DFT results

r²SCAN+rVV10 predicts that ThVB4 (space group Cmmm) has a magnetic moment of 0.00 Bohr magnetons per atom. r²SCAN gives La2Ni9Zn8 (space group R-3m) a magnetic moment of 0.00 Bohr magnetons per atom. r²SCAN+U gives CuMn$_4$Cr$_3$F$_{20}$ (space group P-1, #2) (remark: the magnetic order is undecided) a magnetic moment of 0.96 Bohr magnetons per atom. PBE gives NaCoAlH$_5$ (space group P4/nmm, #129) a magnetic moment of 0.00 Bohr magnetons per atom. r²SCAN+D4 predicts that La$_2$Bi$_4$O$_6$Te$_3$ (space group C2/m, #12) has a magnetic moment of 0.00 Bohr magnetons per atom. r²SCAN+rVV10 gives LaPdAs (space group P6$_3$/mmc, #194) a magnetic moment of 0.00 Bohr magnetons per atom. r²SCAN gives Ti2S3 (space group R-3c) a magnetic moment of 0.00 Bohr magnetons per atom. r²SCAN predicts that BiBO$_3$ (space group Pna2$_1$, #33) has a magnetic moment of 0.00 Bohr magnetons per atom.